Calculated properties

## cubic indium(III) phosphide [F-43m, No. 216], substitutional Be on the In site at the In core of a Lomer dislocation, Burgers vector 1/2⟨110⟩, line along ⟨110⟩, glide plane (001), core structure: 5/7 ring, one defect per 16.7 Å of line
DFT (r2SCAN) results
remark: the crystal between the cell's cores is strongly sheared
shortest interatomic distance from Be in the bulk crystal (charge state -1): 2.26 angstrom
Lowdin charge of Be, bulk defect in charge state -1: 1.37 e